Computed values

Q: What does r2SCAN give for Mo_Si in 4H-SiC (P63mc) (Si(k) site, total magnetization 0 μ_B (q = +2) and 1 μ_B (q = +1)) (remark: such values missed their lab check)?
A: The energy released on relaxing charge state +2 from the equilibrium geometry of charge state +1 to its own is 0.30 eV, the HR factor, q = +2, starting at the q = +1 geometry is 3.6, the effective vibrational energy ħΩ of the charge +2 state along the +2/+1 configuration coordinate is 73 meV, the energy released on relaxing charge state +1 from the equilibrium geometry of charge state +2 to its own is 0.30 eV, the HR factor, q = +1, starting at the q = +2 geometry is 3.6 and the effective vibrational energy ħΩ of the charge +1 state along the +2/+1 configuration coordinate is 73 meV.

Q: What does r2SCAN+rVV10//rev-vdW-DF2 give for CHCH2CH2C adsorbed on Ru(0001) (remark: the same calculation in rev-vdW-DF2 missed its lab check)?
A: The reaction energy of formation from gaseous CH4 and gaseous H2 is 2.88 eV.